Simulation summary

According to GGA-PBEsol, FeMn5Pt4 (Amm2) (remark: doubtful) has a density of states within about 0.4 eV of the Fermi level of 0.866 states/eV per atom, a spin polarisation near the Fermi level of 21.65 % and a largest spin moment on one atom of 3.669 μB. According to r²SCAN, KH (Fm-3m) has a theoretical widest gap near the Fermi level of 3.886 eV and a theoretical gap between filled and empty levels of 3.886 eV. At the r²SCAN level, BaRhPd2Ga4 (R-3m) shows an energy of formation of -0.64 eV per atom. At the r²SCAN level, MgScAu2Si2 (P-6m2) shows a lattice constant a of 4.189 Å and a lattice constant c of 6.901 Å. At the GGA-PBEsol level, platinum at the palladium position (Pt_Pd) in Nb2MnPd (P4/mmm) (1 in 8) shows a density of states within about 0.4 eV of the Fermi level of 0.836 states/eV per atom. According to HSE, Pt3CuAl6 (P3m1) has a theoretical band gap of 0.00 eV. At the optPBE-vdW level, Mg2GaSbN4 (Pmc21) shows a mean electron mass of 0.14 electron masses. According to WC, P substituting for Si in a sheet of SiC (2.78% P) has an ionization potential of 3.13 eV. According to GGA-PBEsol, neutral interstitial copper (Cu_i) in Lu2GeSiO7 (Cm) (33-atom cell) has a net spin moment of the cell of 1 μB and a largest spin moment on one atom of 0.129 μB. At the SG4 level, tin at the germanium position (Sn_Ge) in CaLaPd4Ge2 (P-6m2) (1 in 8) shows a density of states within about 0.4 eV of the Fermi level of 0.579 states/eV per atom. At the r²SCAN level, PdMoP2 (P63/mmc) shows a lattice constant a of 3.424 Å and a lattice constant c of 11.88 Å. At the WC level, Al substituting for In in Mg2Rh3In (P4/mmm) (1 in 4) (remark: doubtful: it includes the strain energy of another functional's geometry) shows a substitution energy of -1.16 eV. According to GGA-PBEsol, a neutral Zn vacancy in LaAgCuZn3 (P-6m2) (36-atom cell, from the pure elements) has a defect formation energy of 1.37 eV. At the HSE level, the (10-10) face of Sc3RhAl3Si2 (P-62m) (11.4 Å film) (remark: doubtful: it includes the strain energy of another functional's geometry) shows a surface energy of 1.58 J/m². At the SG4 level, the (010) face of CoPS (P21/c) (10.7 Å film) shows an electron affinity of 4.78 eV. At the r²SCAN+rVV10 level, Fe7Ga3 (C2/m) shows a density of states within about 0.2 eV of the Fermi level of 0.436 states/eV per atom, a spin polarisation near the Fermi level of -19.51 % and a largest spin moment on one atom of 2.666 μB. According to HSE, Ag2CuAl2 (R3m) has a density of states within about 0.2 eV of the Fermi level of 0.264 states/eV per atom. At the r²SCAN level, the (101) face of Y5RuAg4 (P4/mmm) (10.3 Å film) shows a work function of 3.41 eV. At the HSE level, the (110) face of CrGeO4 (I41md) (4.4 Å film) shows an electron affinity of 6.07 eV. According to HSE12, the (0001) face of NbNi3 (R-3m) (6.4 Å film) has a theoretical band gap of 0.00 eV. At the SevenNet-0+D3(BJ) (machine-learned potential) level, Ge substituting for P in AgIn3P2Te2 (P-4m2) (1 in 8) shows a substitution energy of 0.55 eV. At the LDA (VWN) level, gallium at the tantalum position (Ga_Ta) (site 1 of 3) in TaSe2 (P-6m2) (25% Ga) shows a density of states within about 0.4 eV of the Fermi level of 0.662 states/eV per atom. At the GGA-PBEsol level, a neutral H vacancy in CsHF (C2/m) (24-atom cell) shows a mean outward shift of the defect site's first shell of neighbours of -0.371 Å and a largest shift of a host atom of 1.592 Å. At the r²SCAN level, a neutral magnesium-on-germanium antisite (Mg_Ge) (4-fold site) in Sr2Mg4InGe3 (P-4m2) (30-atom cell, from the pure elements) shows a defect formation energy of 0.56 eV.